First-principles data

With r²SCAN+rVV10, we obtain for the band of the umbrella of CH3 bonded to N (mixed with the antisymmetric deformation of CH3 bonded to N; 6 modes per cell) at the reacting site after the step Hf-O-H* + Hf(NMe2)4 → Hf-O-Hf(NMe2)3* + HNMe2 (earlier: HfCl4 binds at O-H and loses Cl as HCl, then H2O replaces the grafted group's Cl with OH, releasing HCl (three times)) on (101)-oriented alpha-cristobalite SiO2 with 4.9 Q3 Si-OH surface sites per nm² (simulation cell of 1.6 nm²) (remark: such values missed their lab check in r2SCAN+rVV10; the product may have lower forms) a lowest harmonic frequency in the band of 1419 cm⁻¹ and a position of the band's highest-lying mode in the harmonic approximation of 1456 cm⁻¹.
With r²SCAN+rVV10, we obtain for the band of the umbrella of CH3 bonded to Ga (2 modes per cell) at the reacting site after the step Ga(CH3)3(g) → Ga(CH3)2* + CH3* (at two bonded surface atoms (bare Si and bare Si)) on H/Si(110) (H-capped everywhere but the reacting site) (simulation cell of 1.3 nm²) (remark: the product may have lower forms) a lowest harmonic frequency in the band of 1195 cm⁻¹ and a position of the band's highest-lying mode in the harmonic approximation of 1201 cm⁻¹.